First-principles data

Calculations on Pt$_{3}$MgO$_{8}$ (R$\bar{3}$m) with r2SCAN+D3(BJ) yield a unit-cell edge length a of 6.173 angstrom, a lattice constant c of 12.74 angstrom, a calculated density of 8.738 g/cm³, a mean nearest-neighbour distance of 1.994 angstrom and a mean spacing of neighbouring layers of 4.247 angstrom.
With DFT-PBEsol, we obtain for a Hf-on-W substitution in Fe$_{3}$W$_{2}$Si (P6$_{3}$/mmc) (8.33% Hf substitution) a unit-cell edge length a of 4.714 angstrom, a lattice constant c of 7.587 angstrom, a mean dopant–neighbour distance over the 16 closest atoms of 2.807 angstrom and a relative variation of the volume per atom of 1.108 %.
With DFT (r2SCAN), we obtain for a Ga-on-Si substitution in Y$_{5}$Si$_{3}$ (P6$_{3}$/mcm) (1 out of 12) a unit-cell edge length a of 8.461 angstrom, a lattice constant c of 6.427 angstrom, a mean dopant–neighbour distance over the 11 closest atoms of 3.222 angstrom and a relative variation of the volume per atom of 0.560 %.
Calculations on an Ir-on-Pt substitution in AgPt$_{2}$Y$_{5}$ (Fmmm) (1 out of 8) with DFT-PBEsol yield a unit-cell edge length a of 10.93 angstrom, a b lattice parameter of 10.91 angstrom, a lattice constant c of 13.09 angstrom, a mean dopant–neighbour distance over the 9 closest atoms of 2.912 angstrom and a relative variation of the volume per atom of -0.170 %.
Calculations on Sn$_{2}$Pb$_{3}$Se$_{4}$Te (R3m) with hybrid DFT (HSE06) yield a unit-cell edge length a of 4.364 angstrom, a lattice constant c of 53.89 angstrom, a calculated density of 7.301 g/cm³, a mean nearest-neighbour distance of 3.019 angstrom and a shortest interatomic distance d$_{min}$ of 2.961 angstrom.
With hybrid DFT (HSE06), we obtain for a sheet of LaBrI2 a unit-cell edge length a of 4.369 angstrom, a b lattice parameter of 9.995 angstrom and a distance between the outermost atomic planes of 4.185 angstrom.
Calculations on a Sc-on-Ca substitution in CaTeO$_{4}$ (P2/c) (1 out of 8) with DFT (r2SCAN) yield a unit-cell edge length a of 5.124 angstrom, a b lattice parameter of 5.780 angstrom, a lattice constant c of 5.278 angstrom, a mean dopant–neighbour distance over the 6 closest atoms of 2.164 angstrom and a relative variation of the volume per atom of -1.265 %.
With DFT (r2SCAN), we obtain for Y substituting for Nb in A15 Nb3Ge (Pm-3n) (1 in 24) a unit-cell edge length a of 5.178 angstrom, a mean dopant–neighbour distance over the 14 closest atoms of 3.090 angstrom and a relative variation of the volume per atom of 1.851 %.